At the PBEsol level, a carbon dopant on a gallium site (site 1 of 3) in Ga7Te10 (R32, rhombohedral) (substituted fraction x = 1/14) (remark: doubtful) shows a total spin moment per cell of 0.238 μ_B and a largest local magnetic moment (spin contribution) of 0.034 μ_B.
At the rVV10 level, a neutral sulfur-site vacancy (site 4 of 4) in Zr2TiS4Se2 (Cm, monoclinic) (36-site supercell) (remark: doubtful: it relaxed to a cell whose proportions differ from the given one's by over 8%) shows a total spin moment per cell of 1.915 μ_B and a largest local magnetic moment (spin contribution) of 0.324 μ_B.